Calculated properties

With PBE0-D3(BJ)/SMD//B3LYP-D4, we obtain for hydrolytic cleavage of the silicon–oxygen bond of the SiO2 model compound SiF3-OSiH3 facilitated by aqueous H2SO4 (3 extra explicit H2O, [preassociated etchant] = 1 M, associative mechanism) (remark: this method missed its lab check) a Gibbs free energy barrier at 25 °C (largest rise from the reactants or any preceding minimum) of 50.7 kJ/mol and a log10(k_Eyring/s⁻¹) per bond at 25 °C with 1 mol/L pre-associated etchant of 3.9.